Computed values

a free-standing (100) film of 5 cation layers cut from antipolar orthorhombic (Pbca) ZrO2, indexed on a 10.1 × 5.3 × 5.1 Å cell, bare
functional: PBEsol on r²SCAN+rVV10 geometries
remark: not checked against measurements
energy of the parent bulk crystal relative to the bulk monoclinic (P21/c) phase: 41.0 meV per cation

free-standing Hf₀.₅Zr₀.₅O₂ slab (parent phase: polar orthorhombic Pca21, orientation: (001), cation layers: 6), polar axis: c, cation order: alternating Hf/Zr planes, HF uptake per face: 2 per 26 Å² cell, face labels: by as-cut polarization
functional: HSE06 on r²SCAN+rVV10 geometries
remark: not checked against measurements
energy of the parent bulk crystal relative to the bulk monoclinic (P21/c) phase: 67.1 meV per cation

a free-standing (101) film of 8 cation layers cut from polar orthorhombic (Pca21) HfO2, polar axis c, with 1 × (O replaced by 2 Cl) on each face per 36 Å² cell, faces named by its polarization as cut
functional: PBEsol on r²SCAN+rVV10 geometries
remark: not checked against measurements
energy of the parent bulk crystal relative to the bulk monoclinic (P21/c) phase: 60.0 meV per cation